Calculated properties

MEAM (force field) gives hcp lead (0001) (14.9 Å film) a surface energy γ of 0.4 J m-2. Experiment gives Pb (fcc, Fm-3m) a mean surface energy of 0.61 J/m² (best value, extrapolated to 0 K).
HSEsol gives beta-Ge3N4 (P63/m) a calculated largest E_g near the Fermi energy of 3.669 eV and a calculated energy of the lowest unoccupied state relative to the highest occupied state of 3.669 eV.
DFT-PBEsol gives Ti4PdPt3Si4 (No. 215) a heat of formation of -0.9 eV atom⁻¹.
r2SCAN+D3(BJ) predicts that a 2D sheet of ordered Cd0.5Zn0.5Cl2 (No. 12) (1 layer) has an E_vac − E_VBM of 8.2 eV.
WC gives Li2Mg4CoAu (11-20) (No. 166) (4.5 Å film) a WF of 3.2 eV.
PBE0 gives a 2D sheet of NbMoReS6 (No. 8) (3 layers) (remark: doubtful) an EA of 4.2 eV.
GLLB-SC gives Bi3SbSeTe5 (No. 8) a directional harmonic mean hole mass ⟨1/m_h*⟩⁻¹ of 0.167 mₑ.
DFT-r2SCAN predicts that a (001) slab of RhCo (about 8 Å thick ({10-11} on the underlying hexagonal axes)) has a WF of 4.6 eV.